rhombohedral ZnSiN2 (R3m) was studied in PBE+D3(BJ), where its lattice parameter along the a axis equals 3.060 Å, its length of lattice vector c equals 15.56 Å, its crystal density equals 4.797 g/cm3, its mean NN distance equals 1.779 Å, its smallest first-neighbour distance of nitrogen equals 1.650 Å and its longest N bond length in the first coordination shell equals 2.099 Å.
Within DFT (PBEsol), zinc-blende GaN (F-43m) is found to have a static dielectric constant ε0 of 10.5. Measurements on it find a static permittivity of 9.3 (zincblende).